Calculated properties

DFT-r2SCAN run on amorphous In-Ga-Zn oxide (In:Ga:Zn = 3:1:1), O atom (of a hydroxyl; neighbours In at 2.10 Å (which has 6 O), In at 2.11 Å (5 O), In at 2.25 Å (6 O); H at 0.991 Å; 0.99 Å from the defect) at interstitial H (charge +1; as a hydroxyl; nearest metals In at 2.3 Å, In at 2.6 Å, In at 2.7 Å, In at 2.9 Å and In at 3.3 Å) (remark: not checked against measurements; a learned potential made the glass; includes a lasting rearrangement of the glass; without the cell's charged background, about 0.2 eV higher per unit of positive charge; with the core hole its sign may differ) finished: initial-state O 1s core-level binding energy shift relative to the O average in the defect-free film = 0.66 eV, O 1s binding energy shift without final-state effects, relative to the same atom in the absence of the defect = 1.58 eV
rev-vdW-DF2 run on Mn_4 on clean MgO(100), lowest-energy isomer identified, without surface reaction (remark: the same calculation in r2SCAN+rVV10 missed its lab check) finished: average adatom–adatom binding energy per atom of the cluster, isolated-adatom reference (positive = attractive) = 0.86 eV, energy required to detach a single atom from the cluster onto the bare surface as an isolated adatom = 1.66 eV, E_b/n relative to isolated gas-phase atoms (positive = bound) = 1.72 eV, E_2 + E_2 − E_N (adsorbed clusters, N the total number of atoms) = 2.28 eV
r2SCAN-D4/SMD//B3LYP-D4 run on aqueous cleavage of the Si-C bond of the corner unit SiH-CH2 of the Si4(CH2)6 cage, H-terminated at its other corners (cluster model of SiC), by OH⁻, direct mechanism with no adduct intermediate, 3 additional explicit waters, etchant concentration 1 mol/L (remark: this method missed its lab check) finished: ΔG_RC relative to isolated reactants (T = 25 °C) = 32.5 kJ/mol, Gibbs energy of the first transition state relative to the separated reactants (Si-O forms and Si-C breaks, 25 °C) = 134.4 kJ/mol, Gibbs free energy of the intermediate (bond cleaved, new group on the central atom) relative to the separated reactants at 25 °C = 110.8 kJ/mol, G_rel of the 2nd TS (H transfer, 25 °C, reference: reactants at infinite separation) = 110.4 kJ/mol, G_rel of the product complex (25 °C, reference: infinitely separated reactants) = -68.3 kJ/mol
r2SCAN on HSE06 geometries run on alpha-quartz SiO2 (#154), complex of silicon-site aluminum and a lithium interstitial defect, charge -1, spin 1/2, about C1 symmetry, nucleus: O with 2 Si at 1.60 to 1.63 Å, 3.63 Å from the atom with the most spin (remark: this charge is never the stable one; in a test radical the isotropic part was over 25% off the all-electron value) finished: isotropic ¹⁷O hyperfine constant A_iso = -31.5 MHz, anisotropic part b of the ¹⁷O hyperfine interaction (A∥ = a_iso + 2b) = -4.31 MHz
r2SCAN+rVV10 run on hydroxylated bixbyite In2O3(111) (3.4 bridging OH nm⁻²), reaction O-InMe2* → O-In(CH2)* + CH4 (hydrogen transfer between ligands; following O-H* + InMe3 → O-InMe2* + CH4; the grafted In is bonded to one O and one OH of the surface), 1.78 nm² slab cell (remark: not checked against measurements; a spin crossing wasn't calculated; charge probably enters the slab's conduction band, so it's sensitive to the k-mesh and method) finished: reverse reaction barrier measured from an intermediate = 0.78 eV
r2SCAN on r2SCAN+rVV10 geometries run on glassy Al2SiO5, reaction Si-O + HCl → Si-Cl + H-O of one molecule with one Si-O bond, for one representative 1.61 Å Si–O bond, attacked Si coordinated by 4 O, leaving O by 2 Si, Si–O–Si angle 144° (remark: barely checked against measurements; a learned potential made the glass; other bonds change too; probably about 0.2 eV too low, to judge by coupled cluster on molecules; the search is unsure in glasses with a metal; includes a lasting rearrangement of the glass) finished: transition state energy E_TS (referenced to the free gas and pristine glass) = 2.74 eV
ωB97M-V//r2SCAN+rVV10 run on zb-ZnS(110) with 1 ML H2S (one per top Zn), a third of the H2S dissociated to SH + H, etch step *Zn + *SH + HCl(g) → *Zn-Cl + H2S(g) (HCl turning SH into H2S), lateral cell area of 1.22 nm² (remark: not checked against measurements; the product is barely a minimum; the reference surface relaxed to a lower form) finished: reaction energy before product desorption, relative to the separated reactants = 0.09 eV
r2SCAN on HSE06 geometries run on monoclinic HfO2, hafnium-site palladium, charge -3, spin 1/2, about C1 symmetry, nucleus: O with 2 Hf at 1.95 to 2.02 Å and 1 Pd at 2.15 Å, 2.15 Å from the atom with the most spin (remark: in a test radical the isotropic part was over 25% off the all-electron value) finished: isotropic ¹⁷O hyperfine constant A_iso = -58.8 MHz, anisotropic part b of the ¹⁷O hyperfine interaction (A∥ = a_iso + 2b) = -8.84 MHz